{"compound": "RhZrMg₂", "space_group": "I4/mmm, no. 139", "system": "(100) slab, 4.3 Å film", "method": "DFT (r2SCAN)", "average DOS within approximately ±0.2 eV of the Fermi level [states/eV per atom]": 0.726}